Q: What does DFT-LDA give for cubic AuSb₂ (space group #225)?
A: The density of electronic states g(E) within roughly 0.2 eV on either side of the Fermi level is 0.323 states/eV per atom, the average Fermi velocity is 11.34 10⁵ m/s, the elastic stiffness c11 is 109.0 GPa, the elastic stiffness c12 is 82.76 GPa and the elastic stiffness c44 is -7.99 GPa.

Q: What does GFN1-xTB (tight binding) give for rhombohedral SbB₃P₄ (space group #160) (at a pressure of 3 GPa)?
A: The density of electronic states g(E) within roughly 0.2 eV on either side of the Fermi level is 0.171 states/eV per atom.